DFT results

[DD-PBE0 on HSE06 geometries] α-Al2O3, aluminum-site silicon next to aluminum-site zirconium (Si_Al–Zr_Al), charge -1, spin 1/2, about C1 symmetry, nucleus: O with 2 Al at 1.73 to 1.74 Å and 1 Zr at 2.10 Å, 2.1 Å from the atom with the most spin (remark: this charge is never the stable one): isotropic ¹⁷O hyperfine coupling a = -1.02 MHz, axial ¹⁷O hyperfine coupling b (A∥ = a + 2b) = -5.25 MHz, quadrupole coupling eQVzz/h of ¹⁷O = -2.80 MHz, net spin on the atom (in its Voronoi cell) = 0.053 electrons
[HSE06 hybrid DFT] monoclinic HfO2, oxygen-site carbon next to hafnium-site lutetium (C_O–Lu_Hf), charge +2, spin 1/2, on the O site with 3 Hf at a mean 2.08 Å, about C1 symmetry, nucleus: O with 1 C at 1.41 Å and 3 Hf at 2.22 to 2.53 Å, 1.41 Å from the atom with the most spin: isotropic ¹⁷O hyperfine coupling a = -9.38 MHz, axial ¹⁷O hyperfine coupling b (A∥ = a + 2b) = -14.3 MHz, quadrupole coupling eQVzz/h of ¹⁷O = -7.73 MHz, field-gradient asymmetry η = 0.57, net spin on the atom (in its Voronoi cell) = 0.087 electrons, net s spin on the atom (in its PAW sphere) = 0.001 electrons
[r2SCAN on HSE06 geometries] ordered Hf0.5Zr0.5O2 [Pc, No. 7], zirconium-site aluminum next to hafnium-site scandium (Al_Zr–Sc_Hf), polar orthorhombic phase, Hf and Zr in alternate (001) planes, charge -1, spin 1/2, about C1 symmetry, nucleus: O with 1 Al at 1.98 Å, 1 Zr at 2.04 Å and 1 Hf at 2.13 Å, 2.5 Å from the atom with the most spin (remark: this charge is never the stable one; in a test radical the isotropic part was over 25% off the all-electron value): isotropic ¹⁷O hyperfine coupling a = -20.3 MHz, axial ¹⁷O hyperfine coupling b (A∥ = a + 2b) = -16.0 MHz
[DD-PBE0 on HSE06 geometries] beta-Ga2O3 [C2/m], Hg on Ga's site, charge 0, spin 1/2, on the Ga site with 6 O at a mean 2.00 Å, about C1 symmetry, nucleus: O with 3 Ga at 1.88 to 2.13 Å and 1 Hg at 2.15 Å, 2.15 Å from the atom with the most spin: isotropic ¹⁷O hyperfine coupling a = -47.9 MHz, axial ¹⁷O hyperfine coupling b (A∥ = a + 2b) = -35.6 MHz, quadrupole coupling eQVzz/h of ¹⁷O = 3.23 MHz, net spin on the atom (in its Voronoi cell) = 0.208 electrons
[r2SCAN on HSE06 geometries] monoclinic ZrO2, oxygen-site carbon next to zirconium-site gallium (C_O–Ga_Zr), charge 0, spin 1/2, on the O site with 3 Zr at a mean 2.09 Å, about C1 symmetry, nucleus: O with 3 Zr at 2.03 to 2.18 Å, 2.98 Å from the atom with the most spin (remark: this charge is never the stable one; in a test radical the isotropic part was over 25% off the all-electron value): isotropic ¹⁷O hyperfine coupling a = -8.18 MHz, axial ¹⁷O hyperfine coupling b (A∥ = a + 2b) = -2.71 MHz
[r2SCAN on HSE06 geometries] α-quartz SiO2 [P3_221, No. 154], silicon-site rhenium (Re_Si), charge +1, spin 1, about C2 symmetry, nucleus: O with 2 Si at 1.60 to 1.62 Å, 3.52 Å from the atom with the most spin, mean of 2 alike (remark: in a test radical the isotropic part was over 25% off the all-electron value): isotropic ¹⁷O hyperfine coupling a = -0.45 MHz, axial ¹⁷O hyperfine coupling b (A∥ = a + 2b) = -0.29 MHz